| crystal | system | functional | quadrupolar coupling constant CQ of ¹¹⁵In [MHz] | spin-up minus spin-down electron count in the atom's Voronoi cell [electrons] |
|---|---|---|---|---|
| bixbyite indium sesquioxide | Mg_In–Sn_In complex, charge +1, spin 1/2, on the In site with 6 O at a mean 2.18 Å and the In site with 6 O at a mean 2.19 Å, about C1 symmetry, nucleus: In with 6 O at 2.11 to 2.29 Å, 2.29 Å from the atom with the most spin | DD-PBE0 on HSE06 geometries | 183 | -0.005 |